Simulation summary

formula & case & method & remark & result \\
\hline
In-Ga-Zn oxide (amorphous, 2:1:1 metal atomic ratio) & Ga atom (bonded to 4 O at 1.80 to 1.90 Å), defect-free, melt-quenched sample 5 & LAK on r²SCAN geometries & such values missed their lab check; a learned potential made the glass & gallium-71 quadrupolar coupling C_Q 25.0 MHz \\
In-Ga-Zn oxide (amorphous, 1:3:2 metal atomic ratio) & Ga atom (bonded to 4 O; 3.69 Å from the defect) at interstitial H (charge -1; as H on metal; nearest metals Zn at 1.6 Å, In at 2.1 Å, Ga at 2.4 Å, Ga at 3.1 Å and Ga at 3.2 Å) & HSE06 on r²SCAN geometries & such values missed their lab check; a learned potential made the glass; usually not the lowest form at this charge; includes a lasting rearrangement of the glass & gallium-71 quadrupolar coupling C_Q -16.2 MHz \\
amorphous In-Ga-O with In:Ga = 1:1 & Ga atom (bonded to 4 O; 3.47 Å from the defect) at interstitial H (charge +1; as a hydroxyl; nearest metals In at 2.7 Å, In at 2.7 Å, In at 2.9 Å, Ga at 2.9 Å and In at 3.0 Å) & r2SCAN meta-GGA & such values missed their lab check; a learned potential made the glass & gallium-71 quadrupolar coupling C_Q -14.1 MHz; η (EFG) 0.30 \\
amorphous In-Ga-O with In:Ga = 1:5 & Ga atom (bonded to 5 O; to 4 O without the defect; 2.56 Å from the defect) at an O vacancy holding one H (charge -1; as H on metal; the missing O was bonded to 3 Ga; nearest metals Ga at 1.9 Å, Ga at 2.0 Å, Ga at 2.6 Å, Ga at 3.2 Å and Ga at 3.4 Å) & HSE06 on r²SCAN geometries & such values missed their lab check; a learned potential made the glass; metals trap two of the electrons, and in HSE06 such forms are almost never as stable as charge +1 & gallium-71 quadrupolar coupling C_Q 11.7 MHz \\
In-Ga-Zn oxide (amorphous, 2:3:1 metal atomic ratio) & Ga atom (bonded to 5 O; 3.61 Å from the defect) at an O vacancy holding one H (charge +1; as H on metal; the missing O was bonded to 2 In and 1 Ga; nearest metals Ga at 1.7 Å, In at 2.1 Å, In at 3.3 Å, In at 3.5 Å and Ga at 3.6 Å) & r2SCAN meta-GGA & such values missed their lab check; a learned potential made the glass & gallium-71 quadrupolar coupling C_Q 21.4 MHz; η (EFG) 0.68 \\
amorphous InGaZnO4 & Ga atom (neighbours O at 1.79, 1.85 and 1.89 Å; H at 1.61 Å; nearest metal Ga at 2.99 Å; 1.61 Å from the defect) at an O vacancy holding one H (charge +1; as H on metal; the missing O was bonded to 1 In, 1 Ga and 2 Zn; nearest metals Ga at 1.9 Å, Zn at 2.3 Å, Zn at 2.4 Å, In at 2.5 Å and Zn at 3.2 Å) & HSE06 on r²SCAN geometries & such values missed their lab check; a learned potential made the glass & gallium-71 quadrupolar coupling C_Q -16.4 MHz; η (EFG) 0.74 \\
In-Ga-Zn oxide (amorphous, 2:2:1 metal atomic ratio) & Ga atom (bonded to 4 O; to 5 O without the defect; 3.79 Å from the defect) at interstitial H (charge -1; as H on metal; nearest metals Ga at 1.8 Å, In at 1.9 Å, Ga at 2.8 Å, In at 3.1 Å and In at 3.3 Å) & LAK on r²SCAN geometries & such values missed their lab check; a learned potential made the glass; usually not the lowest form at this charge & gallium-71 quadrupolar coupling C_Q 20.4 MHz \\
amorphous Ga-Zn-O with Ga:Zn = 1:2 & Ga atom (bonded to 4 O; 3.17 Å from the defect) at interstitial H (charge +1; as a hydroxyl; nearest metals Ga at 2.4 Å, Zn at 2.4 Å, Zn at 2.4 Å, Zn at 2.7 Å and Zn at 2.9 Å) & LAK on r²SCAN geometries & such values missed their lab check; a learned potential made the glass; includes a lasting rearrangement of the glass & gallium-71 quadrupolar coupling C_Q 25.6 MHz \\